First-principles data

amorphous SiO₂ surface carrying 4.1 × 10¹⁴ OH/cm², band of the Si-O stretch of OH bonded to Hf and Si (one mode per cell) at the reacting site before the step O-H* + (O)2HfCl2* → (O)3HfCl* + HCl (earlier: HfCl4 binds at O-H and loses Cl as HCl, then the grafted group loses Cl as HCl to another O-H), cell area 1.5 nm² | r²SCAN+rVV10 (remark: such values missed their lab check in r2SCAN+rVV10; one small patch, and a learned potential made the glass) | harmonic frequency: 811 cm-1
monoclinic HfO2 (P21/c), La on Hf's site next to Zr on Hf's site, net spin 3 μB at charge +2 and 2 μB at charge +1 | DD-r²SCAN (remark: the host also self-traps holes; from an extrapolated curve; such barriers missed their lab check, and real ones can be far lower) | classical h⁺ capture barrier (CCD curve crossing, q_initial = +1): 0.04 eV | hole capture barrier from Marcus theory (initial charge state +1): 0.05 eV
indium zinc oxide (amorphous, 1 In per 3 Zn), H atom (of a hydroxyl; nearest O at 1.015 and 1.53 Å; its O has Zn at 2.04 Å (which has 4 O), Zn at 2.14 Å (5 O), In at 2.21 Å (6 O)) at interstitial H (charge -1; as a hydroxyl; nearest metals Zn at 2.3 Å, Zn at 2.5 Å, Zn at 2.7 Å, In at 2.7 Å and In at 2.7 Å) | HSE06 on r²SCAN geometries (remark: such values missed their lab check, which had only other elements; a learned potential made the glass; it may ionize in a larger cell; metals trap two of the electrons, and in HSE06 such forms are almost never as stable as charge +1) | C_Q (e²qQ/h) of ²H: 0.160 MHz | asymmetry η_Q of the quadrupole coupling tensor: 0.04
Si₀.₅Ge₀.₅(100)-(2×1):H surface (initially one H per dimer atom) with HCl added at a coverage of 3.3 nm⁻², recoil ejection of GeHSiCl3 from the surface, GeHSiCl₃ given a 9.963 eV kick as a whole normal to and out of the surface, 1 Ge-Ge and 1 Ge-Si bonds to the surface, Ge lying 3.46 Å below the top atom, 1.22 nm² lateral cell, 0 K, one MD run | r²SCAN molecular dynamics | magnetisation integrated within the GeHSiCl₃ group's atomic spheres at t = 178.99 fs: 0.07 μB
H_fcc/Ru(0001) at θ_H = 1, C atom (bonded to 3 H and C; one of 4 alike) of intact adsorbed SiH2(NEt2)2, adsorbate coverage of 0.63 per nm² | r²SCAN+rVV10 (remark: at best metastable, as a reacted form is lower) | bonded C–H distance: 1.09 angstrom | d_C-C: 1.52 angstrom | Δz above the uppermost heavy atom of the adsorbate-free surface: 3.7 angstrom
Ru_Al at the Al-terminated θ-CuAl₂(001)/O-terminated α-quartz SiO₂(0001) coincidence interface, solute replacing Al, d = 3.4 Å from the interface plane, solute density 1/1.08 nm⁻², coincidence cell 3:5, twist 15°, ε(SiO₂) = 3.5%, -0.4% | r2SCAN (remark: not checked against measurements; an idealized interface, with no sites tried inside the SiO2; the partner has distorted; a lower, rearranged form isn't counted; may depend strongly on the coverage) | solute segregation energy, referenced to a substitutional site in bulk CuAl₂ (negative values favour segregation): -0.29 eV
B-Nb₂O₅, Rh_Nb | r2SCAN (remark: the spin is unsure) | number of unpaired electrons (q = +2): 2 | number of unpaired electrons (q = +1): 3 | number of unpaired electrons (q = 0): 2 | number of unpaired electrons (q = -1): 1 | number of unpaired electrons (q = -2): 0.0 | m_loc(Rh), q = +2, PAW-sphere projection: 0.91 μB
CFO(ads) → CF(ads) + O(ads) on the Ir(100) surface | optB88-vdW//rev-vdW-DF2 (remark: the same calculation in rev-vdW-DF2 missed its lab check) | energy barrier for the surface reaction from the adsorbed initial state: 0.78 eV
Si DB with Si_2O backbonding near the Al₂O₃/Si(001) interface, 0.6 Å into the Si from interface 2, the lower (001) face of Si against Al2O3, total charge 0, reaction: Si-H → H in one of that atom's back bonds | r²SCAN + transition-state theory with a kT/h prefactor (remark: one path at one site in one model; the same calculation in HSE06 missed its lab check) | lg(k_f/s⁻¹), ZPE-corrected, at 125 °C: -12.0 | lg(k_f/s⁻¹), ZPE-corrected, at 400 °C: -1.6
chlorinated rutile TiO2(110), with 2.6 terminal Cl and 2.6 bridging Cl per nm², O atom (bonded to Ru; one of 2 alike) of intact adsorbed RuO4, adsorbate coverage of 0.87 per nm² | PBEsol ΔSCF on r²SCAN+rVV10 geometries (remark: its lab check passed, but had no case like this; less sure, as electrons probably drifted into a level that the hole pulls down) | O 1s binding energy (referenced to the vacuum level of the adsorbate-free surface, calibrated to one measured line): 537.95 eV | XPS chemical shift of O 1s from the substrate component: 1.42 eV
free-standing (211) slab of antipolar orthorhombic (Pbca) ZrO₂ with 5 cation layers, O exchanged for NH on both surfaces at 4 per 91 Å² each, indexed to lattice parameters 10.1, 5.3 and 5.1 Å | r²SCAN+rVV10 (remark: not checked against measurements) | average bond length of 2-fold coordinated surface O: 2.00 angstrom | mean Bader charge of 2-coordinate oxygen at the surface: -1.27 e | average bond length of 3-fold coordinated surface O: 2.16 angstrom | mean Bader charge of 3-coordinate oxygen at the surface: -1.35 e | average bond length of 4-fold coordinated surface O: 2.19 angstrom | mean Bader charge of 4-coordinate oxygen at the surface: -1.35 e
Si on S's site in free-standing monolayer 1T-ZrS2 | r²SCAN+rVV10 (remark: a further charge may be stable) | most stable charge state for E_F at midgap: 2 e
HfSiO₄ (I4₁/amd, no. 141), Co_Hf, net magnetization 4 μB (q = -1), 3 μB (q = -2) | HSE06 (remark: such values missed their lab check) | Franck–Condon shift d_FC in charge state -1, from the geometry of charge state -2: 0.97 eV | Huang–Rhys S of the final charge state -1 after a vertical transition at the geometry of charge state -2: 21 | energy of the effective phonon mode at charge -1, 1D configuration coordinate for the -1/-2 transition: 37 meV | Franck–Condon shift d_FC in charge state -2, from the geometry of charge state -1: 0.99 eV | Huang–Rhys S of the final charge state -2 after a vertical transition at the geometry of charge state -1: 24 | energy of the effective phonon mode at charge -2, 1D configuration coordinate for the -1/-2 transition: 33 meV
ordered Hf₀.₅Zr₀.₅O₂ (Pc, no. 7), N_O–Sc_Hf, polar orthorhombic polymorph, (001) planes occupied alternately by hafnium and zirconium, defect of net charge 0 at the oxygen position 2.04 to 2.13 Å from 2 Hf and 2.17 Å from 1 Zr | r2SCAN | O Bader charge (one atom, 1.4 Å from the defect center): -0.93 e | O Bader charge (one atom, 2.2 Å from the defect center): -1.35 e | O Bader charge (one atom, 2.4 Å from the defect center): -1.31 e | O Bader charge (one atom, 2.6 Å from the defect center): -1.33 e | Zr Bader charge (one atom, 2.7 Å from the defect center): 2.64 e | O Bader charge (one atom, 2.9 Å from the defect center): -1.34 e
4H-SiC (P63mc), Al on Si's site next to a vacancy of Si, on the hexagonal site of Si and the quasi-cubic site of Si, net spin 3 μB at charge -2 and 2 μB at charge -3 | HSE06 (remark: the spin is unsure; the pair isn't bound at some charges) | (-2/-3) CTL above the VBM: 2.72 eV | (-2/-3) CTL below the CBM: 0.42 eV
the reaction CH3OH* + O* → CH3O* + OH* on Mo(110) precovered with 10.7 O per nm², 1.12 nm² cell | harmonic transition-state theory on RPBE//rev-vdW-DF2 (remark: the layer has a lower arrangement that the search missed; the layer rearranges into a higher form than its reference, and a lower one may exist) | log₁₀(k_1/s⁻¹), forward step, per site with θ = 1 for each adsorbed reactant, T = 200 °C: 3.9 | log₁₀(k_1/s⁻¹), forward step, per site with θ = 1 for each adsorbed reactant, T = 300 °C: 5.4 | log₁₀(k_1/s⁻¹), forward step, per site with θ = 1 for each adsorbed reactant, T = 400 °C: 6.4
aqueous HF etching of the Hf–O bond of Hf(OH)₃-OY(OH)₂(H₂O) (cluster model of doped/mixed HfO₂), 3 extra explicit H2O, [etchant] = 1 M, incoming ligand coordinates to the metal first | ωB97M-V/SMD//B3LYP-D4 (remark: this method missed its lab check; includes the metal's uptake of water; the metal may hold too few waters; forms with a further bridge, which can be much lower, were left out) | relative electronic energy of transition state 2 (Hf-O scission and H transfer, separated reactants as zero): -159.1 kJ mol⁻¹
first transition state (TS1) in the aqueous reaction of H2O with SiH₂(GeH₃)-GeH₃ (SiGe model cluster, Si-Ge bond cleavage), 4 further explicit waters, in pure water, direct path with no adduct; at this point: Si-O forms, Si-Ge breaks and H transfer | ωB97M-V/SMD//B3LYP-D4 | Wiberg bond index (WBI) for the Si-Ge bond to the departing group: 0.09 | intrinsic atomic orbital (IAO) charge on the Si center: 0.84 e | IAO atomic charge on the departing Ge atom: -0.40 e | Si-O Wiberg bond order (forming bond): 0.67
amorphous oxide with a metal composition of In:Ga:Zn = 5:1:3, metal with a share of the trapped electrons at an O vacancy (charge 0) | HSE06 on r²SCAN geometries (remark: such values missed their lab check; a learned potential made the glass; some sites may ionize in a larger cell; some sites aren't minima in HSE06) | mean absolute ⁶⁷Zn NQCC (C_Q) across 8 sites where that atom is Zn: 19.7 MHz | ⁶⁷Zn C_Q magnitude (min of 8 Zn sites): 10.7 MHz | 8-site maximum of the magnitude of C_Q = eQV_zz/h for Zn-67 where the atom in question is Zn: 31.4 MHz | variability (1 SD) in the magnitude of the ⁶⁷Zn QCC (C_Q) across 8 Zn-occupied sites: 9.1 MHz
wurtzite GaN, Mg_Ga–Zn_Ga, charge 0, spin 1, about Cs symmetry, nucleus: Ga with 4 N at 1.93 to 1.95 Å, 3.76 Å from the atom with the most spin, mean of 2 alike | DD-PBE0 on HSE06 geometries (remark: probably depends on the cell's size; the isotropic part lacks core polarization) | isotropic hf interaction constant a of ⁶⁹Ga: -25.4 MHz | ⁶⁹Ga anisotropic hyperfine parameter b (A∥ = a + 2b): 0.86 MHz
nitrided SiO2 on the polar faces of 4H-SiC, O atom (bonded to 2 Si at 1.61 to 1.63 Å with an angle of 171°; 2.7 Å from the defect's centre; 1.4 Å into the amorphous SiO2 from the interface at the C face (000-1) of 4H-SiC) at a C dangling bond (backed by three Si) with added F (charge 0; 0.2 Å into the 4H-SiC from the interface at the C face (000-1) of 4H-SiC) in a stack | HSE06 ΔSCF (remark: atoms' shifts narrowly missed their lab check; one small model of the interface) | O 1s core-level shift with respect to the mean binding energy in the interior of a-SiO₂ without the defect: -0.57 eV
alpha-Al₂O₃, C_O, net magnetization 1 μB (q = +1), 2 μB (q = 0) | HISS (remark: one charge is never the lowest (negative U); a lower electronic state was found; the carrier changes its orbital on the way; one vibration describes it poorly; from an extrapolated curve; such barriers missed their lab check, and real ones can be far lower) | E_b,n (classical, CC diagram, q = +1 before capture): 0.01 eV